A film with its surfaces parallel to the (110) planes of Ru2Co2NiSi10 (thickness: approx. 9 Å, indexing: ordered cell) was studied in DFT (r2SCAN), where its work function equals 4.93 eV.